Calculated properties

compound & symmetry & theory & result \\
\hline
MnMoSe$_4$ & #187 & r2SCAN+rVV10 & Mn 3d electron count per atom (filled states) 5.5; centre of gravity of the occupied Mn 3d states with respect to the top of the valence band -3.04 eV; Mo 4d electron count per atom (filled states) 5.2; centre of gravity of the occupied Mo 4d states with respect to the top of the valence band -3.01 eV; Se 4p electron count per atom (filled states) 4.3; centre of gravity of the occupied Se 4p states with respect to the top of the valence band -3.47 eV \\
Sr$_3$Zn$_2$Ge$_2$ & #12 & r²SCAN & Zn 3d electron count per atom (filled states) 10; occupied Zn 3d band centre relative to E$_F$ -7.47 eV; Ge 4s electron count per atom (filled states) 1.7; occupied Ge 4s band centre relative to E$_F$ -8.02 eV; Ge 4p electron count per atom (filled states) 3.9; occupied Ge 4p band centre relative to E$_F$ -1.78 eV \\
Cs$_2$Pu$_2$F$_7$ & #65 & r2SCAN+U & F 2p electron count per atom (filled states) 5.6; occupied F 2p band centre relative to E$_F$ -7.37 eV \\
RhPdCu$_3$ & #8 & r²SCAN & Rh 4d electron count per atom (filled states) 8.4; occupied Rh 4d band centre relative to E$_F$ -2.54 eV; Pd 4d electron count per atom (filled states) 9.4; occupied Pd 4d band centre relative to E$_F$ -2.91 eV; Cu 3d electron count per atom (filled states) 9.8; occupied Cu 3d band centre relative to E$_F$ -2.55 eV \\